Simulation summary

formula, space group, functional, formation energy [eV per atom]
tetragonal Ca4Ag3Ga, P4/mmm, r2SCAN, -0.33
hexagonal ZrTaAlC, P-6m2, r2SCAN, -0.67
triclinic Rb2GeO2S, P-1, r2SCAN, -1.64
CsPuBr2Cl6, P-1, r2SCAN+rVV10, -1.57
La3Au3Al, C2/m, r2SCAN, -0.82
tetragonal Ca2Ni4Ge3Sb, P-4m2, r2SCAN, -0.50
Sc3NiSn2, Pnma, r2SCAN, -0.66
monoclinic Co7Rh3, C2/m, r2SCAN, 0.01